Formula  Case  Theory  Remark  ETS(covered) − ETS(clean), both relative to the gas phase [eV]
reaction Ru(CH2CHCH2)2(cod)* → Ru(CH2CHCH2)(CH2CCH2)(cod)* + H* on Ru(0001) precovered with 10.1 H per nm²  1.59 nm² cell, cod: 1,5-cyclooctadiene  optB88-vdW//rev-vdW-DF2  the same calculation in rev-vdW-DF2 missed its lab check on clean surfaces' barriers; the search may have missed a lower arrangement of the layer; it binds differently on the clean surface  0.59
reaction Rh(EtCp)(chd)* → Rh(cyclo[C(CHCH3)CHCHCHCH])(chd)* + H* on Rh(111) precovered with 7.6 O per nm²  1.57 nm² cell, chd: 1,3-cyclohexadiene  rev-vdW-DF2  this method missed its lab check on clean surfaces' barriers; the layer has a lower arrangement that the search missed; the barrier may be too high, as the path starts above the reactants' lowest state; counts from the reactant's rearranged layer; the top may be too high, as its layer is in a higher form than the reactant's; the search may have missed a lower arrangement of the layer; it binds differently on the clean surface  0.60